DFT results

Co6Ir6MoNb3 (Imm2) by DFT-PBEsol -> enthalpy of formation -0.36 eV/atom
Al2AsSb (Pm) by WC (remark: doubtful: it includes the strain energy of another functional's geometry) -> enthalpy of formation -0.26 eV/atom
AuSbSn3 (P21/c) by r²SCAN+rVV10 (remark: doubtful: it includes the strain energy of another functional's geometry) -> enthalpy of formation 0.02 eV/atom
Ta2VW3 (P4/mmm) by r²SCAN+SOC -> enthalpy of formation -0.06 eV/atom
HgZn3S3Te (P3m1) by DFT-PBEsol -> enthalpy of formation -0.50 eV/atom
As2PS6 (P-31m) by rev-vdW-DF2 -> enthalpy of formation -0.14 eV/atom
SrPd2Al (Pmmn) by PET-MAD-S 1.6 (machine-learned potential) -> enthalpy of formation -0.78 eV/atom
Au2Co2HfTi3 (Cm) by DFT-PBEsol -> enthalpy of formation -0.40 eV/atom
TiTeSe4O12 (P-1) by DFT (LDA) (remark: doubtful: it includes the strain energy of another functional's geometry) -> enthalpy of formation -1.40 eV/atom
In2LaPd4 (I4/mmm) by DFT-PBEsol -> enthalpy of formation -0.69 eV/atom
Pd3V2S8 (P-3m1) by vdW-DF (remark: doubtful: it includes the strain energy of another functional's geometry) -> enthalpy of formation -0.67 eV/atom
HfSr2Te4 (Pbam) by DFT-PBEsol -> enthalpy of formation -1.25 eV/atom